First-principles data

According to PBEsol, intermetallic PbSnBi2 (space group Fm-3m) has a formation energy of 0.04 eV per atom.